Q: What does r²SCAN give for Hf segregant at the N-terminated Cu(111)/TiN(111) coincidence interface (lowest-energy site, one solute atom per 0.66 nm², 4:3 surface unit cell match, twist angle 30°, TiN strain -2.4% and -2.4%) (remark: an idealized interface, with no sites tried inside the TiN; the two sides sheared, so it depends on the coverage)?
A: The smallest Hf-N spacing around the Hf solute is 2.07 angstrom, the smallest Hf-Cu spacing around the Hf solute is 2.58 angstrom, the Q_Bader(Hf solute) is 1.98 e and the V_Voronoi of the Hf solute is 11.4 Å^3.